Simulation summary

- gas-phase dissociation NbF5(thf)⁻ → NbF4(thf) + F⁻, thf: tetrahydrofuran: ωB97M-V//ωB97X-D3(BJ) (remark: not checked against measurements) E_diss at 0 K 3.45 eV
- LiF (100) surface, ligand transfer F* + SiHCl(CH3)2 → H* + SiFCl(CH3)2, which hands H to a top Li atom (originally bonded to 5 F), surface area of 1.18 nm² per cell: r2SCAN+rVV10 (remark: not checked against measurements; a surface atom is also pulled from its site) reaction energy before product desorption, relative to the separated reactants 2.34 eV
- a-InGaO (In:Ga = 2:1), In atom (with a share of the trapped electrons; neighbours O at 2.05, 2.09, 2.15 and 2.23 Å; nearest metal In at 2.91 Å; 2.16 Å from the defect) at an O vacancy with one H 2.6 Å away (charge -1; as H on metal; the missing O was bonded to 3 In and 1 Ga; the metals nearest to the vacant site are In at 1.7 Å, Ga at 2.2 Å, In at 2.2 Å, Ga at 2.5 Å and Ga at 3.5 Å): HSE06 on r2SCAN geometries (remark: such values missed their lab check, which had only other elements; a learned potential made the glass; metals trap two of the electrons, and in HSE06 such forms are almost never as stable as charge +1; the sign means little, as η is near 1) C_Q (e²qQ/h) of ¹¹⁵In 147 MHz, quadrupole asymmetry parameter η 0.87
- α-AlF3(01-12), six-coordinated site, reaction Al* + F* + SiCl4(g) → AlCl* + SiFCl3(g) at a top Al atom (originally bonded to 6 F), surface area of 1.92 nm² per cell: ωB97M-V//r2SCAN+rVV10 (remark: not checked against measurements) reaction energy of ligand uptake -0.21 eV
- CuAu-I ordered In0.5Ga0.5As in P-4m2, no. 115, H–Be complex (H_i–Be_Ga), In and Ga in alternate (001) planes (the real alloy is mostly random), charge 0, Cs symmetry, local vibrational mode: the 5th highest of 6, a bend or wag of H across its bonds to As and Be: r2SCAN (remark: the cell may be too small) proportion of the vibrational mode's kinetic energy localised on the hydrogen of the defect 0.91, proportion of the vibrational mode's kinetic energy localised on the beryllium of the defect 0.04, fractional contribution to the kinetic energy of the mode from one arsenic atom located 1.53 Å from the defect hydrogen 0.03, vibration angle of the defect's H atom with respect to the c-axis 90 °
- gaseous TaCl4(Me-amd)⁻, doublet, anion of: tetrachloro(N,N'-dimethylacetamidinato)tantalum: ωB97X-D3(BJ) shortest centre–ligand Ta–Cl bond distance 2.379 Å, center-to-ligand d_max(Ta–Cl) 2.441 Å, shortest centre–ligand Ta–N bond distance 2.145 Å, center-to-ligand d_max(Ta–N) 2.151 Å, smallest chlorine–tantalum–chlorine angle 90 °, largest Cl–Ta–Cl bond angle 178 °
- Ni(iPr-amd)2 adsorbed on Al/Ni-terminated NiAl(110) precovered with 0.6 iPr-amd per nm², 1.64 nm² cell, iPr-amd: N,N'-diisopropylacetamidinate: rev-vdW-DF2 (remark: the layer rearranges into a higher form than its reference, and a lower one may exist) q_ads (Bader) -1.21 e, adsorption-induced work function change -0.62 eV
- hexagonal La2O3(0001) hydroxylated to 10.0 OH groups/nm², C atom (in CH4AlO; bonded to 3 H and Al) of the adsorbed product of the step O-AlMe2* + H2O → O-AlMe(OH)* + CH4 (earlier: AlMe3 monomer binds at O-H and loses Me as CH4), adsorption density 0.83 nm⁻²: r2SCAN+rVV10 (remark: one of several forms of this termination; the surface is metastable, as it has a lower form; the product may have lower forms) internuclear distance of the carbon-hydrogen bond 1.10 Å, internuclear distance of the carbon-aluminum bond 1.97 Å, height above the topmost non-hydrogen atom of the adsorbate-free surface 2.4 Å
- a-ZrO2/a-Al2O3 interface with a nearby oxygen vacancy, interface 1, depth 5.2 Å into a-Al2O3, 3 aluminum neighbors: TASK (remark: one site in one model; a metastable level in HSE06; the same calculation in HSE06 missed its lab check) thermodynamic transition level ε(+1/0) relative to the valence band maximum of amorphous ZrO2 2.30 eV
- α-cristobalite SiO2(101) with a single-silanol density of 4.9 nm⁻², band of the bend of CH bonded to two C and Ru (mixed with the C-C stretch of CH3 bonded to C; C-C stretch of CH2 bonded to C and Ru; the higher in wavenumber of 2 such; one mode per cell) at the reacting site after the step O-H* + Ru(EtCp)(dmpd) → O-Ru(dmpd)* + EtCpH (dmpd = 2,4-dimethylpentadienyl), in-plane cell area of 1.6 nm²: r2SCAN+rVV10 (remark: not checked against measurements; the product may have lower forms) absolute IR intensity A per cell (E-field perpendicular to the surface) 0.0 km/mol
- otherwise H-terminated Si(001)-2×1, gain peak (mostly the Ge-H stretch of GeH bonded to Ge and two Si) in the infrared difference spectrum (after less before, reacting groups only, field normal to the surface, 20 cm-1 line width) of the step NH3(g) → NH2* + H* (at the two atoms of one dimer (bare Ge and bare Ge)), in-plane cell area of 2.4 nm²: r2SCAN+rVV10 (remark: not checked against measurements; the product may have lower forms) IR intensity gain per cell, expressed as a single line of equal peak height 23 km/mol
- Nb4N3 in I4/mmm, Fe on N's site, the lowest of the inequivalent sites: RPBE on r2SCAN geometries (remark: not checked against measurements) Fe impurity formation energy, referenced to bulk Fe and N2 4.85 eV
- gas-phase reaction SiClF2CH3 + HF → SiClF3 + CH4: PW6B95-D3(BJ)//ωB97X-D3(BJ) Δ_rH(298 K) -129.1 kJ/mol
- orthorhombic HfO2 (hafnium dioxide) in Pca21, no. 29, Ta–N complex (Ta_Hf–N_O), ground-state configuration in each charge state: HSE06 (remark: not checked against measurements) relaxation volume in charge state +1 with the Fermi level at the valence band maximum -1.8 Å^3, relaxation volume at charge +1, Fermi level at the bottom of the conduction band -0.4 Å^3
- gaseous SnCl3(OPh), name: trichloro(phenoxo)tin: binary-encounter-Bethe (BEB) theory on G0W0 levels//ωB97X-D3(BJ) (remark: not checked against measurements) electron collisional ionisation rate coefficient in a Maxwellian plasma with kT_e = 2 eV 6.7e-16 m³/s, electron collisional ionisation rate coefficient in a Maxwellian plasma with kT_e = 3 eV 5.5e-15 m³/s, electron collisional ionisation rate coefficient in a Maxwellian plasma with kT_e = 5 eV 3.7e-14 m³/s, electron collisional ionisation rate coefficient in a Maxwellian plasma with kT_e = 10 eV 2e-13 m³/s
- rutile titanium(IV) oxide, Os dopant on a Ti site, M_tot = 2 μ_B at q = +2, M_tot = 3 μ_B at q = +1: r2SCAN (remark: depends on the cell's size; such values missed their lab check) photoluminescence linewidth at 0 K for recombination of a conduction-band electron with the defect in charge state +2 0.50 eV
- cubic RuSi (ruthenium monosilicide) in Pm-3m, no. 221, Li solute, chemical-potential range limited by precipitation of the pure elements or by vacancies forming spontaneously, without other compounds as competing phases: optB86b-vdW on r2SCAN geometries (remark: the same calculation in r2SCAN missed its lab check; this route is in doubt) Ru-rich equilibrium activation enthalpy of diffusion via V_Ru, with its most stable site as the zero of energy 7.12 eV, activation energy for Ru-vacancy-mediated diffusion at equilibrium under Si-rich conditions, referenced to the most stable site 5.32 eV
- solid Ga(CH2SiMe3)3 (CH2SiMe3 has SMILES C[Si](C)(C)[CH2-]), hypothetical molecular crystal, P-1, primitive cell containing 2 f.u., structure prototype: the In analog: rev-vdW-DF2 (remark: this method missed its lab check on differences between like compounds; melting and decomposition are ignored; this method overstates metal-organics' vapor pressures, on average over tenfold; this functional's sublimation energies depend on the pseudopotentials) log10 vapour pressure (Pa) at 0 °C -0.4, log10 vapour pressure (Pa) at 25 °C 1.3, log10 vapour pressure (Pa) at 50 °C 2.7, log10 vapour pressure (Pa) at 100 °C 4.9, temperature for a sublimation pressure of 1 Torr 313 K
- one Ag adatom at the A step of Al(111), the step with a square microfacet: transition-state theory on r2SCAN+rVV10 (remark: this method missed its lab check on barriers; only a scale, as the barrier is under 3 kT) rate constant k(400 °C) per path for descent of the step by hopping 1.2e+11 s⁻¹
- beta-gallia in C2/m, no. 12, Er dopant on a Ga site, octahedral Ga site, neutral charge state: HSE06 (partly with r2SCAN force constants) + T-matrix (remark: not checked against measurements) lowest frequency of resonant phonon scattering, identified from phase shifts, sharp or broad 2.2 THz
- beta-trisilicon tetranitride in P63/m, no. 176, Ir dopant on a Si site, charge 0, spin 1/2, about Cs symmetry, nucleus: N with 3 Si at 1.72 Å, 4.41 Å from the atom with the most spin: r2SCAN on HSE06 geometries (remark: in a test radical the isotropic part was over 25% off the all-electron value) isotropic ¹⁴N hfcc 4.41 MHz, axial part b of the ¹⁴N hyperfine interaction (A∥ = a_iso + 2b) 0.95 MHz
- otherwise adsorbate-free InAs(110) surface, reaction C2H5* → H* + C2H4(g) (β-hydride elimination; the group's β H atom goes to a surface As atom that is three or more bonds from its site) at two bonded surface atoms (In-C2H5 and bare As), A = 1.57 nm² per surface cell: r2SCAN+rVV10 zero-point correction to the activation barrier, from the start of the path -0.19 eV
- GaP:Ge (F-43m, [Ge] = 1.5×10²¹ cm⁻³, 6.25% of the Ga sublattice), regularly spaced neutral dopants, constrained to the pristine r2SCAN cell, no SO coupling: r2SCAN (remark: the same calculation in HSE06 missed its lab check; the mass is rough, as the band is strongly mixed; the sampled k-points may miss some valleys) optical effective mass of the conduction electrons 0.433 mₑ, bare plasma frequency ω_p 2.22 eV
- the aqueous cleavage of the Ti-O bond of Ti(OH)3-OTi(OH)3 (a cluster model of TiO2) by Cl⁻, 3 further explicit waters, etchant at 1 mol/L, a path on which the metal first binds the new group: r2SCAN-D4/SMD//B3LYP-D4 (remark: this method missed its lab check; includes the metal's uptake of water; the metal may hold too few waters; forms with a further bridge, which can be much lower, were left out) relative Gibbs energy of TS1 (Ti-Cl formation, 25 °C, separated reactants taken as zero) 52.8 kJ/mol, ΔG(isolated reactants → transition state 2) for cleavage of the Ti–O bond at 25 °C 36.8 kJ/mol, free energy of the product complex with respect to the isolated reactants at 25 °C 39.3 kJ/mol
- N diffusing outward at the Ni(111) surface in the ferromagnetic state, 2.1 N atoms/nm², from the most stable subsurface site within 2.15 Å of the surface to the most stable surface site: r2SCAN+rVV10 on rescaled rev-vdW-DF2 geometries (remark: the same calculation in rev-vdW-DF2 missed its lab check) overall electronic energy barrier (w/o ZPVE) 0.49 eV
- H interstitial defect in a low-density amorphous InGaZnO4 network (4.75 g cm⁻³), realization no. 3 of the 168-atom cell, electron chemical potential at the CBM, atomic reference ½H2: HSE06 (relaxed in HSE06) (remark: a learned potential made the glass; not checked against measurements) E_form at the most stable site (OH beside 2 trapped e⁻, q = -1) -0.32 eV
- wurtzite GaN in P63mc, Al on Ga's site next to Sc on Ga's site, charge 0, atom: Al with 4 N at 1.88 to 1.91 Å, part of the defect: r2SCAN ΔSCF (remark: such values missed their lab check, which had only other elements) Al 2p core-level binding energy shift relative to substitutional Al on the Ga site in charge state 0 -0.06 eV, initial-state component of the Al 2p XPS chemical shift, referenced to aluminum substituting for gallium in the 0 charge state -0.05 eV, final-state screening term in ΔE_B(Al 2p) relative to Al_Ga(q = 0) -0.01 eV
- non-crystalline In–Ga–Zn oxide with [In]:[Ga]:[Zn] = 1:4:1, O atom (neighbours Ga at 1.87 Å (which has 4 O), Zn at 2.02 Å (4 O), Ga at 2.15 Å (5 O), Zn at 2.20 Å (4 O)), melt-quench model no. 4, without defects, 1 eV smearing, energy calibration from the experimental ZnO peak position: r2SCAN with half a core hole (remark: such values missed their lab check; a learned potential made the glass) oxygen K-edge XAS onset (0.25 Mb cross-section threshold) 532.21 eV, centroid energy of the O K-edge absorption spectrum between 528 and 548 eV 538.76 eV, energy position of peak 1 of 2 in the O K-edge X-ray absorption near-edge structure 534.4 eV, photon energy of O K-edge absorption peak 2 of 2 540.1 eV
- gas-phase dissociative electron attachment e⁻ + Ti(vinyl)(NMe2)3 → Ti(vinyl)(NMe2)2⁻ (rearranged) + NMe2: B2GP-PLYP-D3(BJ)//ωB97X-D3(BJ) (remark: not checked against measurements) thermochemical threshold at 0 K 3.52 eV
- amorphous Ta2O5 surface with OH at an areal density of 4.7 nm⁻², Si atom (in C5H16NSi, which has no bond to the surface; bonded to 3 C and N) of reacted SiMe3(NMe2) (turned into C5H16NSi (with H from the slab, with no bond to the surface)), adsorption density 0.79 nm⁻²: r2SCAN+rVV10 (remark: one small patch, and a learned potential made the glass; the surface is metastable, as it has a lower form; other products may be lower) minimum bond distance r_min(Si–C) 1.84 Å, distance from Si to its farthest bonded C neighbor 1.86 Å, internuclear distance of the silicon-nitrogen bond 1.85 Å, height above the topmost non-hydrogen atom of the adsorbate-free surface 0.5 Å
- substitutional zinc (Zn_Al) near the interface in an amorphous Al2O3-on-InGaZnO4 stack, both layers amorphous, interface 1, depth 5.0 Å into a-Al2O3, 5 oxygen neighbors: HISS (remark: one site in one model; shallow levels aren't counted) most stable defect charge state with the Fermi energy at the amorphous InGaZnO4 valence-band edge 1 e, most stable charge state when E_F lies at the CBM of a-InGaZnO4 -1 e
- wurtzite aluminium nitride in P63mc, no. 186, Zr–Hf complex (Zr_Al–Hf_Al), charge -1, spin 1/2, about Cs symmetry, nucleus: Al with 4 N at 1.88 to 1.90 Å, 5.41 Å from the atom with the most spin, mean of 2 alike: HSE06 (remark: the isotropic part lacks core polarization) ²⁷Al principal hyperfine constant A_ii (smallest in magnitude) 7.46 MHz, intermediate-magnitude principal value of the ²⁷Al hyperfine tensor 7.49 MHz, largest-magnitude principal component of A(²⁷Al) 8.94 MHz